First-principles data

Task: estimate the transition-state theory on r2SCAN+rVV10 result for the reaction O-H* + HfCp(NMe2)3 → O-Hf(C5H5)(NMe2)2* + HNMe2 (HfCp(NMe2)3 = (cyclopentadienyl)tris(dimethylamido)hafnium) at a full inhibitor layer of 1,2,4-triazole (bound by triazole + OH* → C2H2N3* + H2O; 4.2 per nm²), less one molecule per cell, on amorphous HfO2 with 6.7 OH/nm² (supercell area 1.19 nm², p_gas = 10 Pa) (remark: not checked against measurements; a surface atom is drawn up, over an unknown barrier; from a constrained structure, not a true saddle; one patch of a glass that a learned potential made; the top may be a constrained point on the way into the layer; with estimated vibrations).
Answer: Arrhenius activation energy of the reaction from the adsorbed state at 250 °C 1.29 eV, log10 of the forward prefactor in s⁻¹ at 250 °C, with the adsorbed state as the initial state 9.2, common logarithm of the forward reaction rate coefficient (per second, from the adsorbed state) at 250 °C -3.2, log10 kr (reverse reaction, kr in s⁻¹) at 250 °C 2.4 and log10 of the probability of reaction per gas-surface collision at 250 °C -13.7